BEEF-vdW predicts that SiP4Se7 (P-3m1) has an E_f of 0.14 eV/atom.
mTASK gives indium telluride (In2Te5) (C2/m) an electronic density of states near the Fermi level (within about 0.2 eV) of 0.339 states/eV per atom.
PET-OMAD-S (machine-learned potential) gives titanium tantalum germanide (TiTa2Ge2) (P4/mbm) a V/N of 16.0 Å^3/atom.
mBJ gives lead mercury sulfide (Pb3Hg2S5) (C2/m) an average electron effective mass of 0.24 m₀.